With r²SCAN, we obtain for interstitial Re in amorphous TaB₂ (relaxation started from the biggest holes in the network, averaged over sites) (remark: this method missed its lab check; a learned potential made the glass; the glass settled further at some sites; other atoms move most in some hops; single hops understate the barrier to diffusion) a lowest hopping barrier (single jump) of 2.73 eV and a dissolution energy at the saddle point of the lowest-barrier hop, relative to bulk Re of 2.98 eV.
With RPBE on r2SCAN geometries, we obtain for an extra Nb atom in amorphous TaB2 (relaxed from the largest voids, mean over sites) (remark: the same calculation in r2SCAN missed its lab check; a learned potential made the glass; other atoms move most in some hops; single hops understate the barrier to diffusion) a lowest hopping barrier (single jump) of 2.97 eV and a dissolution energy at the saddle point of the lowest-barrier hop, relative to bulk Nb of 2.69 eV.